Simulation summary

According to scalar-relativistic Hartree-Fock, an isolated pair of neutral O and Se atoms (lowest electronic state found, spin-unrestricted) (remark: unlike r2SCAN's) has a number of unpaired electrons (nα − nβ) at r = 0.15 Å of 2, a number of unpaired electrons (nα − nβ) at r = 0.2 Å of 2, a number of unpaired electrons (nα − nβ) at r = 0.25 Å of 2 and a number of unpaired electrons (nα − nβ) at r = 0.5 Å of 2.
At the scalar-relativistic r2SCAN level, an isolated system of one neutral carbon atom and one neutral lanthanum atom (lowest-energy spin-unrestricted solution found) shows a number of unpaired electrons (nα − nβ) at r = 0.15 Å of 3, a number of unpaired electrons (nα − nβ) at r = 0.2 Å of 3, a number of unpaired electrons (nα − nβ) at r = 0.25 Å of 3, a number of unpaired electrons (nα − nβ) at r = 0.3 Å of 1, a number of unpaired electrons (nα − nβ) at r = 0.35 Å of 1 and a number of unpaired electrons (nα − nβ) at r = 0.4 Å of 1.
According to scalar-relativistic PBE0, an isolated system of one neutral calcium atom and one neutral zinc atom (lowest-energy spin-unrestricted solution found) (remark: unlike r2SCAN's) has a number of unpaired electrons (nα − nβ) at r = 0.3 Å of 0.00 and a number of unpaired electrons (nα − nβ) at r = 2.4 Å of 0.00.
According to scalar-relativistic CCSD(T), an isolated system of one neutral strontium atom and one neutral yttrium atom (lowest-energy spin-unrestricted solution found) (remark: unlike r2SCAN's) has a number of unpaired electrons (nα − nβ) at r = 1 Å of 1 and a number of unpaired electrons (nα − nβ) at r = 3 Å of 3.
According to scalar-relativistic Hartree-Fock, an isolated system of one neutral hafnium atom and one neutral gold atom (lowest-energy spin-unrestricted solution found) (remark: unlike r2SCAN's) has a number of unpaired electrons (nα − nβ) at r = 0.7 Å of 3 and a number of unpaired electrons (nα − nβ) at r = 1.6 Å of 3.
According to scalar-relativistic r2SCAN, an isolated system of one neutral neon atom and one neutral krypton atom (lowest-energy spin-unrestricted solution found) has a number of unpaired electrons (nα − nβ) at r = 0.45 Å of 0.00, a number of unpaired electrons (nα − nβ) at r = 0.5 Å of 0.00, a number of unpaired electrons (nα − nβ) at r = 0.6 Å of 0.00, a number of unpaired electrons (nα − nβ) at r = 0.7 Å of 0.00, a number of unpaired electrons (nα − nβ) at r = 0.8 Å of 0.00 and a number of unpaired electrons (nα − nβ) at r = 0.9 Å of 0.00.
At the scalar-relativistic Hartree-Fock level, an isolated pair of neutral Nb and Rh atoms (lowest electronic state found, spin-unrestricted) (remark: unlike r2SCAN's) shows a number of unpaired electrons (nα − nβ) at r = 0.4 Å of 4, a number of unpaired electrons (nα − nβ) at r = 0.45 Å of 4, a number of unpaired electrons (nα − nβ) at r = 0.7 Å of 4, a number of unpaired electrons (nα − nβ) at r = 1.1 Å of 4 and a number of unpaired electrons (nα − nβ) at r = 1.3 Å of 0.00.
At the scalar-relativistic LDA level, an isolated system of one neutral rubidium atom and one neutral tellurium atom (lowest-energy spin-unrestricted solution found) (remark: unlike r2SCAN's) shows a number of unpaired electrons (nα − nβ) at r = 0.35 Å of 1 and a number of unpaired electrons (nα − nβ) at r = 0.5 Å of 3.
At the scalar-relativistic LDA level, an isolated pair of neutral Mg and Nb atoms (lowest electronic state found, spin-unrestricted) (remark: unlike r2SCAN's) shows a number of unpaired electrons (nα − nβ) at r = 0.45 Å of 1, a number of unpaired electrons (nα − nβ) at r = 1.4 Å of 1 and a number of unpaired electrons (nα − nβ) at r = 1.6 Å of 1.
According to scalar-relativistic Hartree-Fock, an isolated system of one neutral technetium atom and one neutral bismuth atom (lowest-energy spin-unrestricted solution found) (remark: unlike r2SCAN's) has a number of unpaired electrons (nα − nβ) at r = 2 Å of 4.
At the scalar-relativistic r2SCAN level, an isolated system of one neutral magnesium atom and one neutral hafnium atom (lowest-energy spin-unrestricted solution found) shows a number of unpaired electrons (nα − nβ) at r = 0.6 Å of 2, a number of unpaired electrons (nα − nβ) at r = 0.7 Å of 0.00, a number of unpaired electrons (nα − nβ) at r = 0.8 Å of 0.00, a number of unpaired electrons (nα − nβ) at r = 0.9 Å of 0.00, a number of unpaired electrons (nα − nβ) at r = 1 Å of 4 and a number of unpaired electrons (nα − nβ) at r = 1.1 Å of 4.
According to scalar-relativistic r2SCAN, an isolated system of one neutral lithium atom and one neutral bromine atom (lowest-energy spin-unrestricted solution found) has a number of unpaired electrons (nα − nβ) at r = 0.45 Å of 0.00, a number of unpaired electrons (nα − nβ) at r = 0.5 Å of 0.00, a number of unpaired electrons (nα − nβ) at r = 0.6 Å of 0.00, a number of unpaired electrons (nα − nβ) at r = 0.7 Å of 0.00, a number of unpaired electrons (nα − nβ) at r = 0.8 Å of 0.00 and a number of unpaired electrons (nα − nβ) at r = 0.9 Å of 0.00.
At the scalar-relativistic r2SCAN level, an isolated system of one neutral calcium atom and one neutral niobium atom (lowest-energy spin-unrestricted solution found) shows a number of unpaired electrons (nα − nβ) at r = 1.2 Å of 3, a number of unpaired electrons (nα − nβ) at r = 1.3 Å of 3, a number of unpaired electrons (nα − nβ) at r = 1.4 Å of 3, a number of unpaired electrons (nα − nβ) at r = 1.5 Å of 3, a number of unpaired electrons (nα − nβ) at r = 1.6 Å of 3 and a number of unpaired electrons (nα − nβ) at r = 1.8 Å of 5.
According to scalar-relativistic LDA, an isolated system of one neutral manganese atom and one neutral gallium atom (lowest-energy spin-unrestricted solution found) (remark: unlike r2SCAN's) has a number of unpaired electrons (nα − nβ) at r = 1.1 Å of 0.00.
At the scalar-relativistic r2SCAN level, an isolated system of one neutral hydrogen atom and one neutral vanadium atom (lowest-energy spin-unrestricted solution found) shows a number of unpaired electrons (nα − nβ) at r = 0.25 Å of 4, a number of unpaired electrons (nα − nβ) at r = 0.3 Å of 4, a number of unpaired electrons (nα − nβ) at r = 0.35 Å of 4, a number of unpaired electrons (nα − nβ) at r = 0.4 Å of 4, a number of unpaired electrons (nα − nβ) at r = 0.45 Å of 4 and a number of unpaired electrons (nα − nβ) at r = 0.5 Å of 4.
According to scalar-relativistic r2SCAN, an isolated system of one neutral scandium atom and one neutral palladium atom (lowest-energy spin-unrestricted solution found) has a number of unpaired electrons (nα − nβ) at r = 1.2 Å of 1, a number of unpaired electrons (nα − nβ) at r = 1.3 Å of 1, a number of unpaired electrons (nα − nβ) at r = 1.4 Å of 1, a number of unpaired electrons (nα − nβ) at r = 1.5 Å of 1, a number of unpaired electrons (nα − nβ) at r = 1.6 Å of 1 and a number of unpaired electrons (nα − nβ) at r = 1.8 Å of 1.
At the scalar-relativistic r2SCAN level, an isolated system of one neutral ruthenium atom and one neutral cesium atom (lowest-energy spin-unrestricted solution found) shows a number of unpaired electrons (nα − nβ) at r = 1.4 Å of 1, a number of unpaired electrons (nα − nβ) at r = 1.5 Å of 1, a number of unpaired electrons (nα − nβ) at r = 1.6 Å of 1, a number of unpaired electrons (nα − nβ) at r = 1.8 Å of 1, a number of unpaired electrons (nα − nβ) at r = 2 Å of 1 and a number of unpaired electrons (nα − nβ) at r = 2.2 Å of 1.
At the scalar-relativistic r2SCAN level, an isolated system of one neutral helium atom and one neutral technetium atom (lowest-energy spin-unrestricted solution found) shows a number of unpaired electrons (nα − nβ) at r = 0.3 Å of 3, a number of unpaired electrons (nα − nβ) at r = 0.35 Å of 3, a number of unpaired electrons (nα − nβ) at r = 0.4 Å of 3, a number of unpaired electrons (nα − nβ) at r = 0.45 Å of 3, a number of unpaired electrons (nα − nβ) at r = 0.5 Å of 3 and a number of unpaired electrons (nα − nβ) at r = 0.6 Å of 3.
According to scalar-relativistic MP2, an isolated system of one neutral cobalt atom and one neutral barium atom (lowest-energy spin-unrestricted solution found) (remark: less sure, as one determinant describes the pair poorly; unlike r2SCAN's) has a number of unpaired electrons (nα − nβ) at r = 2 Å of 3.
At the scalar-relativistic r2SCAN level, an isolated system of one neutral sodium atom and one neutral argon atom (lowest-energy spin-unrestricted solution found) shows a number of unpaired electrons (nα − nβ) at r = 0.45 Å of 1, a number of unpaired electrons (nα − nβ) at r = 0.6 Å of 1, a number of unpaired electrons (nα − nβ) at r = 0.7 Å of 1, a number of unpaired electrons (nα − nβ) at r = 0.8 Å of 1, a number of unpaired electrons (nα − nβ) at r = 0.9 Å of 1 and a number of unpaired electrons (nα − nβ) at r = 1 Å of 1.
At the scalar-relativistic Hartree-Fock level, an isolated system of one neutral silver atom and one neutral antimony atom (lowest-energy spin-unrestricted solution found) (remark: unlike r2SCAN's) shows a number of unpaired electrons (nα − nβ) at r = 0.5 Å of 2 and a number of unpaired electrons (nα − nβ) at r = 0.7 Å of 2.
According to scalar-relativistic r2SCAN, an isolated system of one neutral arsenic atom and one neutral xenon atom (lowest-energy spin-unrestricted solution found) (remark: spin-contaminated, so the true ground state's may differ) has a number of unpaired electrons (nα − nβ) at r = 0.5 Å of 1.
At the scalar-relativistic Hartree-Fock level, an isolated pair of neutral Y and Re atoms (lowest electronic state found, spin-unrestricted) (remark: unlike r2SCAN's) shows a number of unpaired electrons (nα − nβ) at r = 1.6 Å of 2, a number of unpaired electrons (nα − nβ) at r = 2 Å of 4 and a number of unpaired electrons (nα − nβ) at r = 2.2 Å of 4.
According to scalar-relativistic MP2, an isolated system of one neutral magnesium atom and one neutral phosphorus atom (lowest-energy spin-unrestricted solution found) (remark: unlike r2SCAN's) has a number of unpaired electrons (nα − nβ) at r = 0.15 Å of 1.